First-principles data

compound & space group & case & theory & formation energy [eV] \\
\hline
Si$_{5}$C$_{3}$Ge$_{2}$ & #8 & neutral Si-on-C antisite (Si$_\text{C}$) (site 1 of 3), 30-site supercell, all Δμ = 0 relative to the elemental phases & DFT (PBE) & 1.4 \\